{"compound": "As dangling bond (backed by one Al, one Ga and one In) with added OH near the interface of Al2O3 on As-terminated In0.5Ga0.5As(001)", "system": "in In0.5Ga0.5As, 0.8 Å from the lower As-terminated In0.5Ga0.5As(001)/Al2O3 interface (no. 2)", "method": "HISS", "remark": "one site in one model; a lower structure may be missing; the passivant also bonds to other atoms; the passivant doesn't stay bonded at the defect; the defect moves or rebonds away from this site; a nearby site is lower; a lower state of another sort isn't counted; the same calculation in HSE06 missed its lab check", "Fermi level position above the In0.5Ga0.5As VBM where the stable charge state changes between 0 and -1 [eV]": 0.24}